{"formula": "K₂GeF₆", "sg": "P3̄m1", "xc": "G0W0 with spin-orbit coupling", "calculated energy gap [eV]": 11.45}